DFT results

| Crystal | Symmetry | System | Method | Remark | E_form [eV atom⁻¹] | experiment |
|---|---|---|---|---|---|---|
| ordered Sc0.4Ga0.4Al0.2N | No. 160 | - | GGA-PBEsol | - | -1.1 | - |
| Pb2SSe | R-3m | - | GGA-PBEsol | - | -0.5 | - |
| GaB2AsSb2 | No. 44 | - | r²SCAN | - | 0.1 | - |
| Zr2AlC MAX phase | - | - | GGA-PBE | - | -0.7 | - |
| Sr2PbZrO6 | Fm-3m | - | GGA-PBE | doubtful: it includes the strain energy of another functional's geometry | -2.4 | - |
| Ti2PdPt | No. 25 | - | DFT-LDA | doubtful: it includes the strain energy of another functional's geometry | -0.8 | - |
| FeCoPtNi | No. 47 | - | GGA-PBEsol | - | -0.1 | - |
| TlNb4O5F | No. 123 | - | WC | - | -2.2 | - |
| Ta3VO10 | No. 6 | - | WC | doubtful: it includes the strain energy of another functional's geometry | -2.6 | - |
| ordered Sr0.5Ca0.5ReBi2 | No. 99 | - | GGA-PBE | - | 0.1 | - |
| La5Sn3 | No. 193 | - | PET-OMat-S (machine-learned potential) | - | -0.7 | - |
| RhCo2Ni | No. 156 | - | MACE-MPA-0 (machine-learned potential) | - | 0.1 | - |
| Zn2PI | No. 187 | - | GGA-PBEsol | - | -0.1 | - |
| BaRu2P2 | I4/mmm | - | GGA-PBE | - | -1.0 | - |
| famatinite Cu3SbS4 | No. 121 | - | GGA-PBEsol | - | -0.3 | formation enthalpy = -200 kJ/mol, or -0.259 eV/atom (298 K, EMF) |
| GaAlAsSb | P3m1 | - | GGA-PBEsol | - | -0.2 | - |
| MgZn5S3Se3 | No. 6 | - | MACE-MPA-0 (machine-learned potential) | - | -0.8 | - |
| Cs2Co3O4 | No. 15 | - | PBE+U | - | -1.3 | - |
| TaIrCo2 | P4/mmm | - | DFT-LDA | - | -0.5 | - |
| ordered In0.75Ga0.25Se | No. 156 | - | PET-OMAD-S+D3(BJ) (machine-learned potential) | - | -0.4 | - |
| AuAgSn3 | No. 5 | - | GGA-PBEsol | - | -0.1 | - |
| colquiriite-type LiCaGaF6 | - | - | GGA-PBE | - | -3.2 | - |
| MoSeTe | No. 187 | P-6m2 ordered phase, 7% dissimilar pairs | MACE-MPA-0 (machine-learned potential) | doubtful: it includes the strain energy of another functional's geometry | -0.5 | - |
| CdBe3F8 | No. 12 | - | DFT-LDA | doubtful: it includes the strain energy of another functional's geometry | -2.9 | - |
| MoC (molybdenum monocarbide) | No. 186 | - | GGA-PBE | doubtful: it includes the strain energy of another functional's geometry | 0.1 | MoC (phase not stated): formation enthalpy = -8.368 kJ/mol (298 K) |
| InNbC2 | No. 186 | - | GGA-PBEsol | - | 0.5 | - |
| Sb4NCl | P3m1 | - | GGA-PBE | doubtful: it includes the strain energy of another functional's geometry | 0.2 | - |
| HfNbTa2Mo4 | No. 123 | - | AM05 | doubtful: it includes the strain energy of another functional's geometry | -0.1 | - |
| HfVW2Si4 | Pmm2 | - | SCAN | doubtful: it includes the strain energy of another functional's geometry | -0.1 | - |
| Hf3Ni4 | No. 148 | - | PET-OMat-S (machine-learned potential) | - | -0.5 | - |
| AgIn2S4 | I4/mmm | - | PET-OMat-S (machine-learned potential) | - | 0.1 | - |
| Bi2FeAlO6 | No. 146 | - | DFT-LDA | not the ground state; doubtful: it includes the strain energy of another functional's geometry | -1.8 | - |